Within PBEsol, Au₂RbTlO₄ in Amm2 (remark: doubtful) is found to have an energy of formation of -0.62 eV/atom.
Nb2SSe3 in P3m1 was studied in r²SCAN+rVV10 (remark: doubtful: it includes the strain energy of another functional's geometry), where its energy of formation equals -1.01 eV/atom.
LaAgF₄ in P6̄m2 was studied in PBE+D3(BJ), where its energy of formation equals -3.21 eV/atom.
Within PBE, In5PAs2Sb2 in R3m is found to have an energy of formation of -0.16 eV/atom.
In₅As₂Sb₃ in R3m was studied in PET-OMat-S (machine-learned potential), where its energy of formation equals -0.14 eV/atom.
Zr2Si6C5Ge3 in P3m1 was studied in PET-OMAD-S (machine-learned potential) (remark: doubtful: it includes the strain energy of another functional's geometry), where its energy of formation equals 0.04 eV/atom.
Within LDA, Co₆MoTa in P4/mmm (remark: doubtful: it includes the strain energy of another functional's geometry) is found to have an energy of formation of -0.20 eV/atom.
Within PBE, WTaS₂Se₂ in P6̄m2 (remark: doubtful: it includes the strain energy of another functional's geometry) is found to have an energy of formation of -0.78 eV/atom.
defect chalcopyrite Ga₂CdTe₄ was studied in PET-OMAD-S (machine-learned potential), where its energy of formation equals -0.32 eV/atom.
Re2N3F3 in C2 was studied in PET-MAD-S 1.6 (machine-learned potential), where its energy of formation equals -0.98 eV/atom.
Ag₂KSbS₄ in I4̄2m was studied in PBE, where its energy of formation equals -0.38 eV/atom.
In2GaAlP4 in P3m1 was studied in MACE-MPA-0 (machine-learned potential), where its energy of formation equals -0.34 eV/atom.
La2Ta2O9 in C2/m was studied in PBE (remark: doubtful: it includes the strain energy of another functional's geometry), where its energy of formation equals -2.80 eV/atom.
Al2NP in P-6m2 was studied in LDA, where its energy of formation equals -0.14 eV/atom.
GaAlInP3 in P3m1 (P3m1 order with 50% unlike pairs) was studied in PBEsol, where its energy of formation equals -0.38 eV/atom.
Within PBEsol, Pd₅La in P6/mmm is found to have an energy of formation of -0.55 eV/atom.
Within PBE, MgCaS₂ in Fd3̄m (remark: doubtful: it includes the strain energy of another functional's geometry) is found to have an energy of formation of -1.77 eV/atom.
Within PBE, BaSnTi2O6 in Pmm2 (remark: doubtful: it includes the strain energy of another functional's geometry) is found to have an energy of formation of -2.66 eV/atom.
PbAg₂GeS₄ in C2/m was studied in PBEsol (remark: doubtful: it includes the strain energy of another functional's geometry), where its energy of formation equals -0.21 eV/atom. As measured, PbAg2GeS4 (phase not stated) has a formation enthalpy of -303.6 kJ/mol, or -0.3933 eV/atom (298 K, saturated solid solution based on the compound, extrapolated from 240-290 C, EMF).
Cu3Si in Fm-3m was studied in PBE, where its energy of formation equals 0.00 eV/atom. Experiment gives Cu3Si (phase not stated) a formation enthalpy of -13.6 kJ/mol, or -0.0352 eV/atom.
Within PBE, Ga4Sb3Bi in P-4m2 is found to have an energy of formation of -0.13 eV/atom.
SnGeTe2 in Cm was studied in PET-OMat-S (machine-learned potential), where its energy of formation equals -0.19 eV/atom.
YCd4PO4 in P4/mmm was studied in SevenNet-l3i5 (machine-learned potential), where its energy of formation equals -1.25 eV/atom.
Ga₂InP₃ in R3 was studied in revTPSS (remark: doubtful: it includes the strain energy of another functional's geometry), where its energy of formation equals -0.27 eV/atom.